Q: What does DFT-HSE06 give for a (010)-oriented surface of monoclinic Mg$_5$O$_6$V in C2/m, #12 (d$_{slab}$ = 4.5 Å)?
A: The net magnetic moment μ is 0.21 μ_B/atom.

Q: What does DFT-PBEsol give for a neutral Ni vacancy in La2RhNiB2N2 in P-4m2 (32-atom cell)?
A: The DOS near E$_F$ (about ±0.4 eV) is 0.333 states/eV per atom.

Q: What does r2SCAN+rVV10 give for a (100)-oriented surface of tetragonal CoSn$_2$ in I4/mcm, #140 (d$_{slab}$ = 12.6 Å)?
A: The DOS near E$_F$ (about ±0.2 eV) is 0.636 states/eV per atom.

Task: estimate the HISS result for a (110)-oriented surface of tetragonal Ir$_8$Ru in I4/mmm, #139 (d$_{slab}$ = 5.7 Å).
Answer: WF 5.41 eV

Q: What does DFT-r2SCAN give for a neutral Si vacancy in tetragonal Ir$_2$Mg$_2$Si in P4/mbm, #127 (periodic cell with 40 atoms)?
A: The DOS near E$_F$ (about ±0.4 eV) is 0.287 states/eV per atom.

Task: estimate the HISS result for a (11-20)-oriented surface of rhombohedral P$_4$Sn$_3$ in R-3m, #166 (d$_{slab}$ = 10.2 Å) (remark: doubtful: it includes the strain energy of another functional's geometry).
Answer: E$_{surf}$ 0.55 J/m^2

Task: estimate the DFT-PBEsol result for Zr substituting for La in LaScGeO5 in C2/c (1 in 4).
Answer: substitution energy 2.95 eV

Q: What does DFT-r2SCAN give for In substituting for Ta in Ba2TaRuO6 in Fm-3m (1 in 4)?
A: The substitution energy is 5.47 eV.

Q: What does HISS give for the (010) surface of RaAg2SnSe4 in I222 (11.3 Å film)?
A: The ionization energy is 6.20 eV.

Q: What does DFT-PBEsol give for a neutral B vacancy in AlB2-type B$_2$U (periodic cell with 36 atoms)?
A: The DOS near E$_F$ (about ±0.4 eV) is 1.077 states/eV per atom.

Q: What does r2SCAN+rVV10 give for Sn incorporated on the Fe sublattice in Rh2O3(II)-type Fe$_2$O$_3$ (1 in every 16 substituted) (remark: doubtful: it includes the strain energy of another functional's geometry)?
A: The substitution energy is 0.19 eV.

Q: What does optPBE-vdW give for a (110)-oriented surface of tetragonal CoIr$_2$Ru in P4/mmm, #123 (d$_{slab}$ = 3.8 Å)?
A: The DOS near E$_F$ (about ±0.2 eV) is 1.810 states/eV per atom, the spin polarisation near the Fermi level is -18.19 % and the maximum site-projected spin moment is 1.300 μB.

Q: What does TPSS give for Zr incorporated on the Al sublattice in hexagonal AlC$_3$Ta$_4$ in P6$_3$/mmc, #194 (25% Zr substitution)?
A: The DOS near E$_F$ (about ±0.4 eV) is 0.361 states/eV per atom.

Q: What does GFN1-xTB (tight binding) give for a neutral Si vacancy in rhombohedral ordered Ge$_{0.75}$Si$_{0.25}$ in R-3, #148 (periodic cell with 64 atoms)?
A: The DOS near E$_F$ (about ±0.4 eV) is 0.222 states/eV per atom.

Q: What does DFT-r2SCAN give for the (010) surface of LaZn5Ga2 in Immm (14.1 Å film)?
A: The WF is 4.12 eV.

Task: estimate the r2SCAN+D3(BJ)+SOC result for a (110)-oriented surface of tetragonal Pt$_8$Sn in I4/mmm, #139 (d$_{slab}$ = 11.8 Å).
Answer: DOS near E$_F$ (about ±0.2 eV) 1.027 states/eV per atom

Task: estimate the DFT-PBEsol result for neutral antisite P on the Be sublattice in hexagonal BeNaP in P6$_3$/mmc, #194 (54-atom simulation cell, with respect to the elemental phases) (remark: doubtful).
Answer: formation energy 1.82 eV

Task: estimate the r2SCAN+SOC result for a (100)-oriented surface of orthorhombic LaZn$_4$ in Cmcm, #63 (d$_{slab}$ = 12.5 Å) (remark: doubtful: it includes the strain energy of another functional's geometry).
Answer: E$_{surf}$ 1.12 J/m^2

Q: What does DFT-r2SCAN give for Ag incorporated on the Au sublattice in tetragonal AuBi$_2$La in P4/nmm, #129 (1 in every 8 substituted)?
A: The substitution energy is 0.12 eV.

Task: estimate the HSE12 result for a (100)-oriented surface of tetragonal GeMnSr in P4/nmm, #129 (d$_{slab}$ = 4.0 Å) (remark: doubtful: it includes the strain energy of another functional's geometry).
Answer: E$_{surf}$ 0.90 J/m^2

Q: What does HISS give for a (10-10)-oriented surface of hexagonal Cu$_3$Ga$_2$Y in P6$_3$/mmc, #194 (d$_{slab}$ = 10.6 Å)?
A: The calculated band gap is 0.00 eV.

Task: estimate the PET-MAD-S 1.6 (machine-learned potential) result for monoclinic LaP$_6$Y$_5$ in C2/m, #12.
Answer: bulk modulus B 79 GPa

Task: estimate the DFT-PBEsol result for a neutral C vacancy (site 3 of 3) in Ti6C5O in C2/m (36-atom cell).
Answer: DOS near E$_F$ (about ±0.4 eV) 0.272 states/eV per atom

Task: estimate the DFT (LDA) result for Sn incorporated on the Mg sublattice in tetragonal InMg$_4$Pd$_3$ in P4/mmm, #123 (1 in every 16 substituted).
Answer: DOS near E$_F$ (about ±0.4 eV) 0.333 states/eV per atom